the reaction Rh(MeCp)(chd)* + O* → Rh(MeCp)* + cyclo[CH(O)CHCH2CH2CHCH]* on Rh(100), chd: 1,3-cyclohexadiene
functional: harmonic transition-state theory on r2SCAN+rVV10//rev-vdW-DF2
remark: the same calculation in rev-vdW-DF2 missed its lab check on barriers; an adsorbed state has a lower form, perhaps behind a barrier; the path may rise further; only an estimate, as no saddle converged
log10 of the forward rate coefficient in s⁻¹ per surface site at 200 °C, for unit coverages of the reactants: 5.1
log10 of the forward rate coefficient in s⁻¹ per surface site at 300 °C, for unit coverages of the reactants: 6.2
log10 of the forward rate coefficient in s⁻¹ per surface site at 400 °C, for unit coverages of the reactants: 7.0

product complex of the gas-phase abstraction Co(acac)2 + NH2 → Co(CH3C(O)CHC(CH2)O)(acac) + NH3, quintet; acac: acetylacetonate
functional: PBE0-D3(BJ)//ωB97X-D3(BJ)
remark: not checked against measurements
enthalpy relative to the separated reactants at 298 K: -89.8 kJ mol⁻¹

isolated Ir adatom on single-layer WSe2
functional: r2SCAN+rVV10
remark: this method missed its lab check on barriers
Ed (hopping, easiest direction): 1.093 eV

reaction MoH2Cp2* → MoH2(cyclo[CCHCHCHCH])(Cp)* + H* on Si-terminated tetragonal MoSi2(112) precovered with 4.8 I per nm², 1.65 nm² surface supercell
functional: RPBE//rev-vdW-DF2
remark: the surface itself rearranges; the layer rearranges into a higher form than its reference, and a lower one may exist
change in transition-state energy from the clean surface, with both energies relative to the gas: 1.57 eV

α-aluminium oxide, magnesium–gallium defect pair (Mg_Al–Ga_Al), charge +1, spin 1, about C1 symmetry, nucleus: Ga with 6 O at 1.90 to 2.06 Å, part of the defect, 4.86 Å from the atom with the most spin
functional: PBEsol on HSE06 geometries
remark: the isotropic part lacks core polarization
isotropic hf interaction constant a of ⁶⁹Ga: -10.1 MHz
dipolar hyperfine coupling T(⁶⁹Ga) (A∥ = A_iso + 2T): 0.96 MHz

wurtzite zinc(II) oxide (P63mc), vacancy–copper defect pair (v_O–Cu_Zn), charge 0, spin 1/2, about Cs symmetry, nucleus: Zn with 3 O at 2.00 to 2.01 Å, 2.99 Å from the atom with the most spin
functional: HSE06 hybrid DFT
remark: this charge is never the stable one; the isotropic part lacks core polarization
smallest-magnitude principal value of the ⁶⁷Zn hyperfine tensor: -2.36 MHz
intermediate-magnitude principal value of the ⁶⁷Zn hyperfine tensor: -3.11 MHz
⁶⁷Zn HFC tensor eigenvalue of greatest magnitude: -3.20 MHz

NbN (niobium mononitride) (P-6m2), platinum diffusion by exchange with a vacancy, N-site substitutional–vacancy pair, vacancy also on the N site
functional: optB86b-vdW on r2SCAN geometries
remark: not checked against measurements; activation energies built on it missed their lab check
barrier to migration parallel to the (001) plane: 3.43 eV
upper limit on the migration energy for diffusion in all three dimensions: 4.07 eV
highest saddle-point energy for solute jumps, relative to the most stable solute–vacancy pair: 1.22 eV

O-covered Ir(111) (0.25 ML, fcc sites, 2×2), O atom (bonded to C and Ti) of intact adsorbed Ti(OMe)4, surface concentration Γ = 0.98 nm⁻²
functional: RPBE ΔSCF on r2SCAN+rVV10 geometries
remark: its lab check passed, but had no case like this; a bond of the surface opens
O 1s binding energy (referenced to the Fermi level, calibrated to one measured line): 531.28 eV

Nb4N3 (I4/mmm), B trapped at a vacancy of N, the lowest of the inequivalent N sites, B next to 6 Nb, including the vacancy's formation, B taken from α-rhombohedral B, removed N referred to the pure element
functional: RPBE on rescaled r2SCAN geometries
remark: not checked against measurements; a site further from the vacancy may bind it more
energy of solution ΔE_sol (ZPE not included): 1.00 eV

non-crystalline In–Ga–Zn oxide with [In]:[Ga]:[Zn] = 5:1:6, O atom (bonded to 1 In, 1 Ga and 1 Zn; 2.74 Å from the defect) at an O vacancy holding one H (charge -1; as H on metal; the missing O was bonded to 4 Zn; nearest metals Zn at 1.8 Å, Zn at 1.9 Å, Zn at 2.1 Å, Zn at 2.1 Å and Ga at 3.5 Å)
functional: r2SCAN meta-GGA
remark: not checked against measurements; a learned potential made the glass; it may ionize in a larger cell; metals trap two of the electrons, and in HSE06 such forms are almost never as stable as charge +1; without the cell's charged background, about 0.2 eV higher per unit of positive charge; with the core hole its sign may differ
O 1s binding energy shift without final-state effects, relative to the O average in the defect-free film: -0.32 eV
initial-state oxygen 1s core-electron binding energy minus that of the same atom without the defect: -0.18 eV

t-ZrO2 (101) slab in vacuum (P42/nmc, 8 cation layers), hkl in the 3.6 × 3.6 × 5.2 Å cell setting, O → 2 F substitution at a coverage of 4 per 45 Å² on each surface
functional: r2SCAN+rVV10
remark: not checked against measurements; it may have no barrier to the lower form; only metastable
interlayer relaxation between cation layers 2 and 3 relative to the bulk (numbered from the surface with the higher vacuum level): 1.2 %
interlayer relaxation between cation layers 3 and 4 relative to the bulk (numbered from the surface with the higher vacuum level): 0.4 %
interlayer relaxation between cation layers 4 and 5 relative to the bulk (numbered from the surface with the higher vacuum level): 0.3 %
interlayer relaxation between cation layers 5 and 6 relative to the bulk (numbered from the surface with the higher vacuum level): 0.2 %
interlayer relaxation between cation layers 6 and 7 relative to the bulk (numbered from the surface with the higher vacuum level): 0.9 %

(0001) face of beta-Si3N4 carrying 6.0 NH2 and 6.0 NH groups per square nanometer, etch step (*N)SnF3 + HF(g) + H2O(g) → *NH + H2O(g) + SnF4(g) (HF breaking the last Sn-N back bond, with H2O as the proton's relay; once the site has reacted with 2 HF; Sn in place of the reacting Si atom; the site also has a dative bond to *NH; the site also has a dative bond to *NH2), 1.50 nm² supercell
functional: HSE06-D3(BJ)//r2SCAN+rVV10
remark: r2SCAN+rVV10 missed its lab check on barriers; a higher saddle may lie on the way; a proton is already shared or passed in the adsorbed state; the saddle covers only part of the step
forward barrier from the adsorbed state: 1.60 eV